DFT results

Crystal; Method; E_v(film) - E_v(substrate) [eV]; E_c(film) - E_c(substrate) [eV]
R-3m SrCN2(01-12) on Pm-3m LaAlO3(110); r2SCAN+rVV10 with HSE06 band edges; 0.169; -0.292
R-3c ScBO3 (10-14) on top of P4_2/mnm TiO2 (100); r2SCAN+rVV10 with HSE06 band edges; -0.220; 2.72